{"formula": "antiparallel bilayer of Bi2SeTe2 midway between AbCaB CbAcB and AbCaB AcBaC stacking", "case": "sites lettered from the bottom, anions in capitals", "xc": "HSE06-D3(BJ) on r²SCAN+rVV10 geometries", "remark": "not checked against measurements; sensitive to the layer spacing, which this method didn't relax", "energy relative to AbCaB CbAcB stacking [meV per unit cell]": 44.44}